Calculated properties

1. cerium protactinium oxide (Ce6PaO12) (R-3): r²SCAN+U spontaneous magnetization 0.19 T, Fermi-level spin polarization 100 %
2. KNaNpCl6 (P-31c): r²SCAN+rVV10 spontaneous magnetization 0.13 T
3. lanthanum arsenide (La3As2) (P-3m1): r²SCAN+rVV10 spontaneous magnetization 0.037 T, Fermi-level spin polarization -39 %
4. Ba7La (Fm-3m): DFT-r2SCAN spontaneous magnetization 0.027 T, Fermi-level spin polarization 67 %
5. thallium nickel gold oxide (TlNiAu2O6) (C2/c): r²SCAN+U spontaneous magnetization 0.094 T
6. CoIr4 intermetallic (R-3m): DFT-r2SCAN spontaneous magnetization 0.37 T, Fermi-level spin polarization -18 %
7. lithium lanthanum platinum oxide (LiLa2PtO6) (P21/c): DFT-r2SCAN spontaneous magnetization 0.094 T, Fermi-level spin polarization -94 %
8. lanthanum rhodium phosphide (La4Rh7P6) (Im-3m): DFT-r2SCAN spontaneous magnetization 0.016 T, Fermi-level spin polarization 12 %
9. CoIn intermetallic (P6/mmm): DFT-r2SCAN spontaneous magnetization 0.52 T, Fermi-level spin polarization -54 %
10. copper ruthenium fluoride (CuRuF5) (Imm2): DFT-r2SCAN spontaneous magnetization 0.24 T, Fermi-level spin polarization -100 %
11. europium tantalum oxide (Eu3TaO6) (R-3): DFT-r2SCAN spontaneous magnetization 1.50 T, Fermi-level spin polarization 100 %
12. Cs2PuCl4F2 (C2/m): r²SCAN+rVV10 spontaneous magnetization 0.18 T
13. VRaOF4 (Fdd2): r²SCAN+U spontaneous magnetization 0.11 T
14. manganese aluminum germanide (Mn6AlGe) (P4/mmm): DFT-r2SCAN spontaneous magnetization 0.022 T, Fermi-level spin polarization -8 %
15. EuKAsO4 (P21/m): DFT-r2SCAN spontaneous magnetization 0.67 T
16. Rb3Ce3InSe8 (R-3m): r²SCAN+rVV10 spontaneous magnetization 0.047 T, Fermi-level spin polarization 100 %
17. ZrNi8Zn3 intermetallic (P3m1): DFT-r2SCAN spontaneous magnetization 0.15 T, Fermi-level spin polarization -42 %
18. Hf2CuAg3 intermetallic (P4mm): DFT-r2SCAN spontaneous magnetization 0.076 T, Fermi-level spin polarization -5 %
19. C18H20MnN4O6S2 (P-1): r²SCAN+rVV10 spontaneous magnetization 0.12 T
20. cerium uranium nitride (Ce4UN5) (I4/mmm): DFT-r2SCAN spontaneous magnetization 0.044 T, Fermi-level spin polarization 42 %
21. Al2Pt2CoFeTi2 (P-4m2): DFT-r2SCAN spontaneous magnetization 0.022 T, Fermi-level spin polarization 14 %
22. Fe3Si (triiron silicide) (P63/mmc): DFT-r2SCAN spontaneous magnetization 1.82 T, Fermi-level spin polarization -17 %; vs experiment: Fe3Si (Fm-3m): saturation magnetisation 1.24 T
23. francium cerium silver bromide (Fr2CeAgBr6) (Fm-3m): r²SCAN+U spontaneous magnetization 0.031 T
24. potassium plutonium vanadium oxide (K3PuV2O8) (C2/m): r²SCAN+U spontaneous magnetization 0.25 T